{"formula": "ordered Zn₀.₇₅Cd₀.₂₅Te", "sg": "P-43m", "xc": "PET-MAD-S 1.6 (machine-learned potential)", "energy relative to the composition-weighted average of ZnTe and CdTe in their F-43m forms [meV/atom]": 10.30}